Task: estimate the r2SCAN+rVV10 result for a 5-atom Sn cluster on bare TiN(100) (lowest flat-lying form).
Answer: shortest Sn-Sn internuclear distance in the cluster 2.95 angstrom, shortest distance to a surface N atom 2.23 angstrom, Σq_Bader over the cluster atoms 0.07 e, cluster net spin magnetic moment from Hirshfeld analysis 0.0 μB and cluster adhesion energy referenced to the unrelaxed gas-phase cluster in its supported shape (positive means bound) 6.96 eV

Task: estimate the optB88-vdW//r2SCAN+rVV10 result for the reaction O-H* + HfCl4 → O-HfCl3* + HCl at a full inhibitor layer of pyrrole (bound by pyrrole + OH* → C4H4N* + H2O; 3.3 per nm²) on OH-terminated amorphous HfO2 (6.7 OH nm⁻²) (1.19 nm² supercell) (remark: not checked against measurements; one patch of a glass that a learned potential made).
Answer: ΔE, separated reactants → separated products -0.27 eV

Q: What does optB88-vdW//rev-vdW-DF2 give for the reaction Al(C2H5)2(MeCp)* → Al(C2H5)(MeCp)* + C2H5* on Al/Sc-terminated Al3Sc(111) (remark: this method puts whole depositions too far uphill)?
A: The reaction energy E_rxn, non-interacting separate adsorbates is -0.03 eV.

Task: estimate the ωB97M-V//ωB97X-D3(BJ) result for gaseous O2CH (name: the neutral radical of the formato ligand) (remark: not checked against measurements).
Answer: adiabatic ionisation energy to the rearranged cation 7.45 eV, vertical electron affinity 3.21 eV and vertical photodetachment energy of the anion 3.79 eV

Q: What does rev-vdW-DF2//r2SCAN+rVV10 give for the reaction BuCHCH2 → C6H11* + H* (by C-H scission; BuCHCH2 = 1-hexene) on bare W(110) slab (1.13 nm² supercell) (remark: r2SCAN+rVV10 missed its lab check on barriers)?
A: The activation barrier from the adsorbed state is 0.28 eV and the E_TS relative to the separated reactants is -1.81 eV.

Task: estimate the optB86b-vdW on r2SCAN geometries result for diffusion of interstitial Co in AlTi2N (P63/mmc) (remark: not checked against measurements).
Answer: barrier to migration parallel to the (001) plane 0.39 eV, upper bound on the migration barrier for three-dimensional diffusion 5.21 eV and formation energy of the highest transition state for Co migration, referenced to bulk Co 1.59 eV

Q: What does r2SCAN+rVV10 give for a freestanding (111)-oriented monoclinic ZrO2 (P21/c) thin film with a thickness of 5 cation layers (3 HCl(ads) per side per cell, cell area 49 Å²) (remark: not checked against measurements; sensitive to the arrangement of H; the k-mesh can miss a band edge)?
A: The bulk-referenced electron affinity (average of the two surfaces) is 4.19 eV.

Q: What does r2SCAN+rVV10 give for the reaction Si-N + NH3 → Si-NH2 + H-N of one molecule with one Si-N bond in amorphous SiCN:H dielectric whose H atomic fraction is 39% (represented by Si36N22C28H54) (at one 1.77 Å bond picked for a low transition state, with the attacked Si bonded to 3 N and 1 C, and the leaving N to 3 Si at angles of 118° and 122° to the bond, at the transition state) (remark: the glass is a bond-switching model)?
A: The internuclear distance r between the attacked silicon and the leaving nitrogen is 2.66 angstrom, the d(Si–N) between the attacked atom and the N from the molecule is 1.89 angstrom, the separation of the migrating hydrogen from the molecule-derived nitrogen is 1.04 angstrom and the distance d(N–H) between the leaving and transferred atoms is 2.54 angstrom.

Task: estimate the r²SCAN result for MoP (P-6m2) (WC-type structure, in tension along [2-1-10], other stresses relaxed).
Answer: volume change at 15% tensile strain 6.0 %, volume change at 17.5% tensile strain 6.1 %, volume change at 20% tensile strain 6.1 %, volume change at 22.5% tensile strain 5.9 % and volume change at 25% tensile strain 4.2 %

Task: estimate the ωB97M-V without VV10//ωB97X-D3(BJ) result for gaseous Rh(MeCp)(C2H4) (name: (ethylene)(methylcyclopentadienyl)rhodium) (remark: not checked against measurements).
Answer: mean static electronic polarizability ⟨α⟩ 18.6 Å^3

Task: estimate the rev-vdW-DF2 on r2SCAN+rVV10 geometries result for single Bi atom on free-standing pristine h-BN monolayer (remark: the same calculation in r2SCAN+rVV10 missed its lab check).
Answer: maximum binding energy over all sites, relative to the free atom (positive = bound) 0.18 eV and energy of the transition state for crossing the sheet, with the free atom as zero 10.15 eV

Q: What does r2SCAN on HSE06 geometries give for an O_N center in w-AlN (charge 0, spin 1/2, about Cs symmetry, nucleus: Al with 1 O at 1.85 Å and 3 N at 1.86 to 1.89 Å, 3.21 Å from the atom with the most spin) (remark: this charge is never the stable one; the isotropic part lacks core polarization)?
A: The a_iso(²⁷Al) is 24.8 MHz and the ²⁷Al dipolar hyperfine coupling b (A_∥ = a_iso + 2b) is 1.53 MHz.

Task: estimate the LAK on r2SCAN geometries result for the 42 In atoms in amorphous oxide with a metal composition of In:Ga:Zn = 3:1:1 (pristine structure from quench run 3) (remark: such values missed their lab check, which had only other elements; a learned potential made the glass).
Answer: all-site mean magnitude of C_Q (e²qQ/h) for ¹¹⁵In 193 MHz, ⟨abs(C_Q)⟩ of ¹¹⁵In over the 18 sites with 5 In–O bonds each 211 MHz and ⟨abs(C_Q)⟩ of ¹¹⁵In over the 23 sites with 6 In–O bonds each 179 MHz

Task: estimate the HSE06-D3(BJ)//r2SCAN+rVV10 result for the reaction SiHCl2* → SiCl2* + H* (decomposition of an adsorbed fragment; the group's H moves to a surface Si atom that is three or more bonds from its site, and its Si atom bonds to a surface Si atom that is two bonds from its site) at the two atoms of one dimer (Si-SiHCl2 and Si-H) on otherwise bare Si(001)-(2×1) (2.36 nm² surface cell) (remark: r2SCAN+rVV10 missed its lab check on barriers; a lower path may exist).
Answer: activation energy relative to the initial point of the path 1.58 eV, E_a,rev 2.46 eV and overall energy barrier (largest rise from any state to a later one) 1.58 eV

Q: What does ωB97M-V/SMD//B3LYP-D4 with no outer waters give for [MoOF5]− in water (six-coordinate octahedral, total spin 0)?
A: The Mo charge in Knizia's intrinsic atomic orbital scheme is 2.18 e, the mean partial charge per fluorine ligand in the intrinsic atomic orbital basis is -0.54 e and the intrinsic atomic orbital (IAO) partial charge of the oxo ligand is -0.47 e.

Task: estimate the rev-vdW-DF2 result for CH3CCH* → CH3CC* + H* on the Si-terminated NiSi2(111) surface (remark: not checked against measurements).
Answer: reaction energy E_rxn, non-interacting separate adsorbates 0.74 eV

Task: estimate the PBE0-D3(BJ)//ωB97X-D3(BJ) result for the gas-phase dissociative electron attachment e⁻ + Ru(OAc)2 → Ru(OAc) + OAc⁻ (remark: not checked against measurements).
Answer: minimum energy thermochemically required for the reaction at 0 K 1.41 eV

Task: estimate the ωB97X-D3(BJ) result for gaseous PCl2(OSiMe3)⁻ (doublet, anion of: dichloro(trimethylsiloxy)phosphine).
Answer: zero-point vibrational energy 3.219 eV

Task: estimate the r2SCAN+rVV10 result for the reaction [C5H7O2]* + MoCp2H2 → H* + [C5H7O2]MoH(C5H5)2* (MoCp2H2 = bis(cyclopentadienyl)dihydridomolybdenum) at a full inhibitor layer of acetylacetone (enol) (bound by Hacac → C5H7O2* + ½ H2; 3.3 per nm²) on bare Mo(110) slab (1.54 nm² supercell) (remark: not checked against measurements; from a constrained structure, not a true saddle; its electronic state is in doubt).
Answer: E_TS relative to the separated reactants 5.98 eV and activation barrier from the adsorbed state 6.58 eV

Q: What does HSE06 on r2SCAN geometries give for an O atom (bonded to 1 Ga and 3 Zn; 3.40 Å from the defect) at an O vacancy holding one H (charge +1; as H on metal; the missing O was bonded to 2 In and 1 Zn; nearest metals Zn at 2.1 Å, In at 2.1 Å, In at 2.1 Å, Ga at 3.0 Å and Zn at 3.5 Å) in non-crystalline InGaZnO4 formed by cooling at 3 kelvin per picosecond (remark: such values missed their lab check; a learned potential made the glass; the sign means little, as η is near 1)?
A: The ¹⁷O QCC (C_Q) is -3.98 MHz.

Task: estimate the scalar-relativistic PBE0 result for an isolated pair of neutral Li and Rh atoms (lowest electronic state found, relative to the separate atoms) (remark: not checked against measurements).
Answer: interatomic potential at 1.4 Å 2.708 eV, interatomic potential at 1.5 Å 1.459 eV, interatomic potential at 1.6 Å 0.504 eV, interatomic potential at 1.8 Å -0.641 eV and interatomic potential at 2 Å -1.223 eV

Q: What does scalar-relativistic LDA give for an isolated pair of neutral Ge and Cd atoms (lowest electronic state found, relative to the separate atoms) (remark: not checked against measurements)?
A: The interatomic potential at 1.4 Å is 26.63 eV, the interatomic potential at 1.5 Å is 16.78 eV, the interatomic potential at 1.6 Å is 10.39 eV, the interatomic potential at 1.8 Å is 3.452 eV, the interatomic potential at 2 Å is 0.456 eV and the interatomic potential at 2.2 Å is -0.765 eV.

Q: What does a mean-field microkinetic model on optB88-vdW//rev-vdW-DF2 (worse than guessing on published processes) give for thermal ALD of IrSi on Si-terminated IrSi(011) (axes b < a < c) from Ir(Me-amd)(CO)2, then SiHCl3, then H2 (doses: 10 Pa for 2 s then 100 Pa for 10 s then 100 Pa for 10 s, with 5 s purges, Me-amd: N,N'-dimethylacetamidinate) (remark: this model missed its lab check; growth from the precursor alone may be false; the precursor already loosens a ligand as it lands; the model has no sink for the precursor's carbon, so any that stays limits growth; unlimited, CVD-like growth from an endless supply of gas, off the film's composition, with solid C favoured; may be a numerical spike)?
A: The net per-cycle Ir growth at 200 °C is 3.7 atoms/nm² and the net per-cycle Si growth at 200 °C is 0.081 atoms/nm².

Task: estimate the HSE06 on r2SCAN geometries result for a Zn atom (bonded to 4 O and 1 H; to 4 O without the defect; 2.13 Å from the defect) at interstitial H (charge -1; as H on metal; nearest metals Ga at 1.6 Å, Zn at 2.1 Å, In at 3.1 Å, Zn at 3.2 Å and In at 3.3 Å) in amorphous In-Ga-Zn oxide (In:Ga:Zn = 3:1:2) (remark: such values missed their lab check; a learned potential made the glass; usually not the lowest form at this charge; includes a lasting rearrangement of the glass).
Answer: QCC C_Q for Zn-67 21.7 MHz

Task: estimate the PBEsol with a finer k-mesh on r2SCAN+rVV10 geometries result for a ferroelectric o-phase (Pca21) Hf0.5Zr0.5O2 (001) layer between two grounded Mo (110) contacts (8 cation planes, ordered cation sublattice, film's in-plane lattice imposed on bcc Mo, abrupt monodomain model, P taken from the cubic fluorite reference, top-interface H excess of 1/2 per topmost cation) (remark: not checked against measurements).
Answer: [E(P↑) − E(P↓)]/A -0.16 J m-2

Task: estimate the LC-ωPBE-D3(BJ)/SMD//B3LYP-D4 result for the aqueous reaction HF + Si2H6 → SiH2F(SiH3) + H2 (undissociated molecules at 1 mol/L in pure water, no explicit solvent) (remark: checked against only a few measurements; the continuum hydrates HF too weakly).
Answer: reaction free energy at 25 °C -75.5 kJ mol⁻¹

Q: What does r2SCAN+rVV10 give for a β-Ga2O3(-201) slab in vacuum (6 cation layers, bulk space group C2/m) (indexed on a 12.2 × 3.0 × 5.8 Å cell, 2×1 cell, with 2 × (O replaced by 2 F) on each face per 45 Å² cell) (remark: not checked against measurements; the k-mesh can miss a band edge)?
A: The E_vac − E_VBM averaged over both surfaces is 8.53 eV, the electron affinity referenced to the mean vacuum level of the two surfaces is 5.29 eV and the calculated band-gap energy (counting any surface states) is 3.24 eV.

Task: estimate the B2GP-PLYP-D3(BJ)//ωB97X-D3(BJ) result for Cl atom loss from gaseous InCl2(OH) to form InCl(OH) (remark: not checked against measurements).
Answer: BDE at 0 K 3.64 eV

Q: What does PW6B95-D3(BJ) on a saddle from the learned potential OrbMol-v2 give for the gas-phase ligand-exchange reaction WF6 + SiH3N(CH3)2 → W(N(CH3)2)F5 + SiH3F (remark: not checked against measurements; DFT didn't confirm this saddle)?
A: The electronic energy of the singlet transition state relative to the separated reactants is 9.7 kJ mol⁻¹.

Q: What does optB86b-vdW on r2SCAN geometries give for diffusion of interstitial Pt in TiSi2 (Fddd) (lattice constants ordered as a < b < c) (remark: not checked against measurements)?
A: The migration barrier in all three dimensions is 1.17 eV and the formation energy of the highest transition state for Pt migration, referenced to bulk Pt is 2.69 eV.

Q: What does RPBE on r2SCAN+rVV10 geometries give for a shorted capacitor of polar (Pca21) Hf0.5Zr0.5O2 (111) between Ru(0001) electrodes (6 cation planes thick, ordered alloy, hcp Ru strained to fit the film, abrupt single-domain model, polarization counted from cubic fluorite, with 1/2 O added and 1/2 H added for each outermost cation at its top interface, polarized away from the top interface) (remark: not checked against measurements)?
A: The out-of-plane electric field E_z inside the film (negative if antiparallel to P) is -1.5 MV/cm.

Task: estimate the ωB97M-V/C-PCM//B3LYP-D4 result for the aqueous cleavage of the Zr-N bond of ZrF3-NHZr(OH)3 (a cluster model of the oxidised surface of a nitride of Zr) by acid hydrolysis with H3O⁺ (3 further explicit waters, etchant at 1 mol/L, hydrolysis) (remark: this method missed its lab check; the change with temperature is unreliable; the metal has fewer neighbors than in many solids, so may react far more easily than its film; the metal may hold too few waters; ωB97M-V's barriers on metals are below measured ones; forms with a further bridge, which can be much lower, were left out).
Answer: base-10 logarithm of the per-bond Eyring rate in s⁻¹ at 80 °C and an etchant concentration of 1 mol L⁻¹ 4.6 and base-10 logarithm of the per-bond Eyring rate in s⁻¹ at 160 °C and an etchant concentration of 1 mol L⁻¹ 6.1